{"compound": "ZnTi3O", "space_group": "P4/mbm", "method": "DFT-PBEsol", "resistivity at 300 K of a square wire 8 nm wide [μΩ cm]": 86.5}
{"compound": "Ta2ZrC3", "space_group": "P-3m1", "method": "DFT-PBEsol", "resistivity at 300 K of a square wire 8 nm wide [μΩ cm]": 30.5}
{"compound": "NiBaGe", "space_group": "Pnma", "method": "DFT-PBEsol", "resistivity at 300 K of a square wire 8 nm wide [μΩ cm]": 100.0}
{"compound": "Mg2BaSi2", "space_group": "I4/mmm", "method": "DFT-PBEsol", "resistivity at 300 K of a square wire 8 nm wide [μΩ cm]": 78.3}